Calculated properties

amorphous Ga-Zn mixed oxide with a molar Ga-to-Zn ratio of 1:1, O atom (bonded to 2 Ga and 1 Zn; 3.23 Å from the defect) at an O vacancy holding one H (charge -1; as H on metal; the missing O was bonded to 2 Ga and 1 Zn; nearest metals Ga at 1.9 Å, Zn at 2.1 Å, Ga at 2.6 Å, Zn at 3.0 Å and Zn at 3.1 Å) / r²SCAN (remark: such values missed their lab check; a learned potential made the glass; metals trap two of the electrons) / C_Q(¹⁷O) 4.57 MHz / quadrupole asymmetry parameter η 0.59